Calculated properties

1. Ga3AlPAs3 [Pmm2], +1.5% uniaxial strain along [100]: SCAN calculated E_g^dir 1.337 eV
2. Cu₂HgSiS₄ [I4̄2m, no. 121], at 2 GPa: GGA-PBEsol calculated E_g^dir 0.564 eV